Simulation summary

We ran r²SCAN molecular dynamics on the recoil ejection of Br from the surface of initially bare amorphous HfO₂, with O replaced by 2 Br at 0.8 per nm² (kick along the outward normal to the Br atom, which has 2 Br-Hf bonds to the surface and lies 0.40 Å below the highest atom, 1.19 nm² cell at 0 K) (remark: not checked against measurements; a learned potential made the glass) and found that its outward E_kin of Br after escape (estimate for 7.637 eV recoil) is 1.41 eV.